Computed values

With MS2, we obtain for ordered Ga0.75Al0.25P (space group Cm) (ε_biax = -1.5% in the (001) plane) a reciprocal of the direction-averaged inverse hole effective mass of 0.322 m0. Calculations on In4SiO8 (space group C2/m) (at 1.5 GPa) with r2SCAN (remark: doubtful) yield a reciprocal of the direction-averaged inverse hole effective mass of 3.866 m0. With r2SCAN, we obtain for PbCa3F8 (space group P4/mmm) ([110], [001] shear strain component = +5.4%) a reciprocal of the direction-averaged inverse hole effective mass of 3.120 m0, a strain-induced change in total energy of 4.074 meV/atom and a τ_shear of 1.689 GPa. Calculations on ordered Al0.5Ga1.5O3 (space group Cm) (ε_biax = +1% in the (010) plane) with TPSS yield a reciprocal of the direction-averaged inverse hole effective mass of 3.304 m0.